Simulation summary

Q: What does r2SCAN-L give for TiNbIn2 in P4/mmm?
A: The electronic density of states near the Fermi level (within about 0.2 eV) is 0.545 states/eV per atom and the average v$_{F}$ is 4.336 10⁵ m/s.

Q: What does LDA give for tetragonal FeNi$_{3}$ in I4/mmm (on the lattice of FePd3)?
A: The electronic density of states near the Fermi level (within about 0.2 eV) is 1.377 states/eV per atom, the average v$_{F}$ is 1.966 10⁵ m/s, the spin polarization near the Fermi level is -71.80 % and the maximum spin magnetic moment on a single atom is 3.014 μ_B.
Measurements on unstrained FeNi3 (Pm-3m) find an ordered moment of 3 μB (for Fe, ordered alloy, approximate value, neutron scattering).

Task: estimate the HSE06 result for cubic BiTe in Fm-3m (on the lattice of InTe).
Answer: electronic density of states near the Fermi level (within about 0.2 eV) 0.630 states/eV per atom and average v$_{F}$ 14.53 10⁵ m/s

Q: What does HSE06 give for SrMg2PtCd in I4mm (on the lattice of SrMg2PtIn)?
A: The electronic density of states near the Fermi level (within about 0.2 eV) is 0.439 states/eV per atom.

Q: What does LDA give for hexagonal HfZrGeN in P-6m2 (on the lattice of HfZrSnN)?
A: The electronic density of states near the Fermi level (within about 0.2 eV) is 0.403 states/eV per atom.

Task: estimate the LDA result for tetragonal CaOs$_{2}$Al$_{3}$ in P4/mmm.
Answer: electronic density of states near the Fermi level (within about 0.2 eV) 0.683 states/eV per atom

Q: What does optB88-vdW give for NiPtCoSi3 in R3m?
A: The electronic density of states near the Fermi level (within about 0.2 eV) is 0.507 states/eV per atom.

Task: estimate the MS-B86bl result for C49 ZrSi$_{2}$ (+1.5% uniaxial strain along [100]).
Answer: electronic density of states near the Fermi level (within about 0.2 eV) 0.246 states/eV per atom, E(ε) − E(0) 2.270 meV per atom and uniaxial normal stress (compression negative) 2.933 GPa

Task: estimate the PBEsol result for cubic CuPd$_{2}$Sn in Fm-3m.
Answer: electronic density of states near the Fermi level (within about 0.2 eV) 0.385 states/eV per atom and average v$_{F}$ 9.127 10⁵ m/s

Task: estimate the PBEsol result for ZnCu4Er in F-43m.
Answer: electronic density of states near the Fermi level (within about 0.2 eV) 1.266 states/eV per atom, spin polarization near the Fermi level -61.53 % and maximum spin magnetic moment on a single atom 2.587 μ_B

Task: estimate the r2SCAN+rVV10 result for monoclinic Fe$_{2}$Pt$_{3}$Mn in C2/m (remark: not the ground state).
Answer: electronic density of states near the Fermi level (within about 0.2 eV) 0.598 states/eV per atom, spin polarization near the Fermi level -48.63 % and maximum spin magnetic moment on a single atom 4.007 μ_B

Task: estimate the TM result for tetragonal MnFe$_{2}$Co$_{3}$ in P4/mmm (-1.2% biaxial strain in the (110) plane).
Answer: electronic density of states near the Fermi level (within about 0.2 eV) 0.301 states/eV per atom, spin polarization near the Fermi level 35.25 % and maximum spin magnetic moment on a single atom 3.174 μ_B

Q: What does LDA give for InGa4P2Sb3 in R3m (at 2 GPa)?
A: The electronic density of states near the Fermi level (within about 0.2 eV) is 0.033 states/eV per atom.

Task: estimate the MS2 result for YAu2Ga3 in P6/mmm.
Answer: electronic density of states near the Fermi level (within about 0.2 eV) 0.294 states/eV per atom

Task: estimate the TPSS result for Mo3Ru2Cu in P4/mmm.
Answer: electronic density of states near the Fermi level (within about 0.2 eV) 0.954 states/eV per atom

Task: estimate the HSE06 result for rhombohedral Si$_{4}$GeSn$_{3}$ in R3m (-2% biaxial strain in the (0001) plane).
Answer: electronic density of states near the Fermi level (within about 0.2 eV) 0.143 states/eV per atom, E(ε) − E(0) 8.631 meV per atom and mean biaxial stress (tension positive) -2.574 GPa

Task: estimate the PBEsol result for In3GaN2As2 in P3m1.
Answer: electronic density of states near the Fermi level (within about 0.2 eV) 0.094 states/eV per atom, Hill shear modulus 34.40 GPa, Young's modulus (Voigt–Reuss–Hill average) 90.84 GPa, c$_{11}$ 129.9 GPa, c$_{12}$ 61.55 GPa and c$_{13}$ 55.78 GPa

Task: estimate the SCAN result for tetragonal ZrAg$_{2}$In in P4mm.
Answer: electronic density of states near the Fermi level (within about 0.2 eV) 0.552 states/eV per atom and average v$_{F}$ 4.854 10⁵ m/s

Task: estimate the OFR2 result for Pt4AgTiCu4 in Pmmm (at 20 GPa).
Answer: electronic density of states near the Fermi level (within about 0.2 eV) 0.472 states/eV per atom

Task: estimate the PBEsol result for β1-Ni$_{3}$Si (+4.5% shear strain between [110] and [001]).
Answer: electronic density of states near the Fermi level (within about 0.2 eV) 0.549 states/eV per atom, average v$_{F}$ 1.526 10⁵ m/s, E(ε) − E(0) 9.683 meV per atom and shear stress 6.661 GPa

Q: What does HSE06 give for Hf2CSb in R-3m?
A: The electronic density of states near the Fermi level (within about 0.2 eV) is 0.396 states/eV per atom and the average v$_{F}$ is 6.368 10⁵ m/s.

Q: What does r2SCAN+SOC give for rhombohedral In$_{3}$Al$_{2}$N$_{3}$P$_{2}$ in R3m?
A: The electronic density of states near the Fermi level (within about 0.2 eV) is 0.058 states/eV per atom.

Task: estimate the PBEsol result for monoclinic HfZr$_{3}$C$_{4}$ in Cm (on the lattice of HfZr3B4).
Answer: electronic density of states near the Fermi level (within about 0.2 eV) 0.193 states/eV per atom

Task: estimate the PBEsol result for Pt8NiPd in P4/m (-1.6% biaxial strain in the (001) plane).
Answer: electronic density of states near the Fermi level (within about 0.2 eV) 1.674 states/eV per atom, spin polarization near the Fermi level -13.72 %, maximum spin magnetic moment on a single atom 0.595 μ_B, E(ε) − E(0) 6.669 meV per atom and mean biaxial stress (tension positive) -4.851 GPa

Task: estimate the HSE06 result for hexagonal SrPtAs in P-6m2.
Answer: electronic density of states near the Fermi level (within about 0.2 eV) 0.391 states/eV per atom and average v$_{F}$ 7.454 10⁵ m/s

Task: estimate the HSE06 result for VWRuC in P-6m2.
Answer: electronic density of states near the Fermi level (within about 0.2 eV) 0.425 states/eV per atom

Task: estimate the PBEsol result for orthorhombic ScW$_{5}$ in Cmmm.
Answer: electronic density of states near the Fermi level (within about 0.2 eV) 0.626 states/eV per atom, Hill shear modulus 101.0 GPa, Young's modulus (Voigt–Reuss–Hill average) 267.0 GPa, Poisson's ratio from the Hill-averaged bulk and shear moduli 0.322, longitudinal wave velocity of the polycrystalline aggregate 4.816 km/s and v$_{t}$ (polycrystal) 2.468 km/s

Task: estimate the mBEEF result for tetragonal Cu$_{3}$BiS$_{4}$ in I-42m.
Answer: electronic density of states near the Fermi level (within about 0.2 eV) 0.627 states/eV per atom

Task: estimate the PBEsol result for rhombohedral Zn$_{3}$CdSSe$_{3}$ in R3m (remark: doubtful).
Answer: electronic density of states near the Fermi level (within about 0.2 eV) 0.310 states/eV per atom

Task: estimate the HSE06 result for monoclinic ZrTa$_{2}$NbSi$_{2}$ in Cm.
Answer: electronic density of states near the Fermi level (within about 0.2 eV) 0.475 states/eV per atom

Task: estimate the LDA result for hexagonal TiSe in P6$_{3}$/mmc (+1% uniaxial strain along [0001]).
Answer: electronic density of states near the Fermi level (within about 0.2 eV) 0.560 states/eV per atom, average v$_{F}$ 2.503 10⁵ m/s, E(ε) − E(0) 0.631 meV per atom and uniaxial normal stress (compression negative) 1.981 GPa

Q: What does PBEsol give for YNiAg in Cmcm (on the lattice of YPtAg)?
A: The electronic density of states near the Fermi level (within about 0.2 eV) is 0.680 states/eV per atom, the polarization-averaged intraband plasma energy is 3.838 eV and the orientationally averaged ρλ figure of merit is 16.50 10⁻¹⁶ Ω m².